Calculated properties

According to GGA-PBEsol, Al2IrLa in #160 has an elastic constant C13 of 53.63 GPa, an elastic constant C33 of 110.9 GPa, an elastic constant C44 of 28.74 GPa, a Poisson's ratio (Hill average) of 0.318, a longitudinal speed of sound in a polycrystal of 4.368 km/s and a transverse speed of sound in a polycrystal of 2.256 km/s.

According to GGA-PBEsol, AgZrHf in #107 has an elastic constant C13 of 104.7 GPa, an elastic constant C33 of 151.8 GPa, an elastic constant C44 of 74.15 GPa, a Poisson's ratio (Hill average) of 0.317, a longitudinal speed of sound in a polycrystal of 4.229 km/s and a transverse speed of sound in a polycrystal of 2.188 km/s.

At the GGA-PBEsol level, ZrNa2TeO6 in #148 shows an elastic constant C13 of 85.34 GPa, an elastic constant C33 of 232.1 GPa, an elastic constant C44 of 57.38 GPa, a Poisson's ratio (Hill average) of 0.277, a longitudinal speed of sound in a polycrystal of 6.867 km/s and a transverse speed of sound in a polycrystal of 3.813 km/s.

According to GGA-PBEsol, Co8Ti in #139 has an elastic constant C13 of 179.5 GPa, an elastic constant C33 of 312.4 GPa, an elastic constant C44 of 141.0 GPa, a largest spin moment on one atom of 1.428 μB, a Poisson's ratio (Hill average) of 0.297 and a longitudinal speed of sound in a polycrystal of 6.379 km/s.

According to r²SCAN, Co2VGe in #139 has an elastic constant C13 of 189.2 GPa, an elastic constant C33 of 285.1 GPa, an elastic constant C44 of 138.6 GPa, a largest spin moment on one atom of 1.198 μB, a Poisson's ratio (Hill average) of 0.320 and a longitudinal speed of sound in a polycrystal of 6.312 km/s.

According to GGA-PBEsol, Tl2CrF6 in P-3m1 has an elastic constant C13 of 19.19 GPa, an elastic constant C33 of 34.26 GPa, an elastic constant C44 of 6.82 GPa, a largest spin moment on one atom of 1.733 μB, a Poisson's ratio (Hill average) of 0.368 and a longitudinal speed of sound in a polycrystal of 2.418 km/s.

According to GGA-PBEsol, ZnCu2Au in #119 has an elastic constant C13 of 141.1 GPa, an elastic constant C33 of 188.1 GPa, an elastic constant C44 of 59.09 GPa, a Poisson's ratio (Hill average) of 0.383, a longitudinal speed of sound in a polycrystal of 4.146 km/s and a transverse speed of sound in a polycrystal of 1.803 km/s.

At the GGA-PBEsol level, In3Ti in #139 shows an elastic constant C13 of 47.22 GPa, an elastic constant C33 of 143.9 GPa, an elastic constant C44 of 45.57 GPa, a Poisson's ratio (Hill average) of 0.264, a longitudinal speed of sound in a polycrystal of 4.312 km/s and a transverse speed of sound in a polycrystal of 2.443 km/s.

At the GGA-PBEsol level, Ni3Co2Fe3 in #99 shows an elastic constant C13 of 159.4 GPa, an elastic constant C33 of 281.9 GPa, an elastic constant C44 of 107.9 GPa, a largest spin moment on one atom of 2.537 μB, a Poisson's ratio (Hill average) of 0.350 and a longitudinal speed of sound in a polycrystal of 5.770 km/s.

At the GGA-PBEsol level, PdCo3Ti4 in #166 shows an elastic constant C13 of 135.7 GPa, an elastic constant C33 of 243.3 GPa, an elastic constant C44 of 30.32 GPa, a largest spin moment on one atom of 0.592 μB, a Poisson's ratio (Hill average) of 0.427 and a longitudinal speed of sound in a polycrystal of 5.361 km/s.

At the GGA-PBEsol level, CdPb4S5 in #79 shows an elastic constant C13 of 19.63 GPa, an elastic constant C33 of 112.3 GPa, an elastic constant C44 of 17.05 GPa, a Poisson's ratio (Hill average) of 0.297, a longitudinal speed of sound in a polycrystal of 3.529 km/s and a transverse speed of sound in a polycrystal of 1.897 km/s.

At the GGA-PBEsol level, Sc2SiS in #166 shows an elastic constant C13 of 70.01 GPa, an elastic constant C33 of 153.5 GPa, an elastic constant C44 of 80.52 GPa, a Poisson's ratio (Hill average) of 0.317, a longitudinal speed of sound in a polycrystal of 6.432 km/s and a transverse speed of sound in a polycrystal of 3.328 km/s.

At the GGA-PBEsol level, PdKCsH2 in #107 shows an elastic constant C13 of 10.57 GPa, an elastic constant C33 of 12.61 GPa, an elastic constant C44 of 3.24 GPa, a Poisson's ratio (Hill average) of 0.320, a longitudinal speed of sound in a polycrystal of 2.310 km/s and a transverse speed of sound in a polycrystal of 1.190 km/s.

According to rVV10, MoCu2Br6 in #148 has an elastic constant C13 of 10.33 GPa, an elastic constant C33 of 33.31 GPa, an elastic constant C44 of 5.48 GPa, a largest spin moment on one atom of 1.793 μB and a Poisson's ratio (Hill average) of 0.344.

At the GGA-PBEsol level, InZn2Sr in #160 shows an elastic constant C13 of 26.68 GPa, an elastic constant C33 of 60.81 GPa, an elastic constant C44 of 24.13 GPa, a Poisson's ratio (Hill average) of 0.255, a longitudinal speed of sound in a polycrystal of 3.743 km/s and a transverse speed of sound in a polycrystal of 2.147 km/s.

According to GGA-PBEsol, Ni5Pt4 in #139 has an elastic constant C13 of 204.1 GPa, an elastic constant C33 of 343.5 GPa, an elastic constant C44 of 136.0 GPa, a largest spin moment on one atom of 0.774 μB, a Poisson's ratio (Hill average) of 0.325 and a longitudinal speed of sound in a polycrystal of 4.916 km/s.

At the GGA-PBEsol level, BeZnTe2 in P3m1 shows an elastic constant C13 of 26.78 GPa, an elastic constant C33 of 121.2 GPa, an elastic constant C44 of 25.04 GPa, a Poisson's ratio (Hill average) of 0.266, a longitudinal speed of sound in a polycrystal of 4.150 km/s and a transverse speed of sound in a polycrystal of 2.342 km/s.

At the GGA-PBEsol level, yttrium orthotantalate in #109 shows an elastic constant C13 of 123.8 GPa, an elastic constant C33 of 401.9 GPa, an elastic constant C44 of 78.01 GPa, a Poisson's ratio (Hill average) of 0.351, a longitudinal speed of sound in a polycrystal of 6.226 km/s and a transverse speed of sound in a polycrystal of 2.980 km/s.

At the GGA-PBEsol level, ordered Mg0.2Cd0.8Se in #82 shows an elastic constant C13 of 45.11 GPa, an elastic constant C33 of 62.48 GPa, an elastic constant C44 of 22.18 GPa, a Poisson's ratio (Hill average) of 0.364, a longitudinal speed of sound in a polycrystal of 3.698 km/s and a transverse speed of sound in a polycrystal of 1.710 km/s.

At the rVV10 level, CoNbTe2 in #156 shows an elastic constant C13 of 15.29 GPa, an elastic constant C33 of 51.30 GPa, an elastic constant C44 of 9.12 GPa and a Poisson's ratio (Hill average) of 0.305.

At the PBEsol+D3 level, SrMgSe2 in R-3m shows an elastic constant C13 of 36.28 GPa, an elastic constant C33 of 99.30 GPa, an elastic constant C44 of 39.75 GPa, a Poisson's ratio (Hill average) of 0.250, a longitudinal speed of sound in a polycrystal of 4.723 km/s and a transverse speed of sound in a polycrystal of 2.728 km/s.

According to r²SCAN, ZnFe2MnN in #123 has an elastic constant C13 of 78.64 GPa, an elastic constant C33 of 305.9 GPa, an elastic constant C44 of 31.08 GPa, a largest spin moment on one atom of 3.227 μB, a Poisson's ratio (Hill average) of 0.342 and a longitudinal speed of sound in a polycrystal of 5.984 km/s.

At the GGA-PBEsol level, VMnRbCl6 in #149 shows an elastic constant C13 of 12.34 GPa, an elastic constant C33 of 21.29 GPa, an elastic constant C44 of 7.07 GPa, a largest spin moment on one atom of 4.349 μB, a Poisson's ratio (Hill average) of 0.311 and a longitudinal speed of sound in a polycrystal of 3.379 km/s.

According to GGA-PBEsol, LuLiSTe in #156 has an elastic constant C13 of 25.42 GPa, an elastic constant C33 of 62.15 GPa, an elastic constant C44 of 6.82 GPa, a Poisson's ratio (Hill average) of 0.340, a longitudinal speed of sound in a polycrystal of 3.338 km/s and a transverse speed of sound in a polycrystal of 1.644 km/s.